ordered Sc0.125Ga0.125Al0.75N (Pm), neutral Al-site vacancy (site 1 of 6), 32-atom cell by r2SCAN meta-GGA (remark: doubtful: the cell, or its vacuum, may be too small for this result) → net spin moment of the cell 1 μB, largest spin moment on one atom 0.574 μB